Calculated properties

formula & symmetry & theory & εd of occupied Cu states [eV] \\
\hline
Rh2CuGa & Fm-3m, #225 & DFT (r2SCAN) & -2.44 \\
Pd5Cu3 & Im-3m, #229 & DFT (r2SCAN) & -1.96 \\
Pd2PtCu & Imma, #74 & DFT (r2SCAN) & -2.00 \\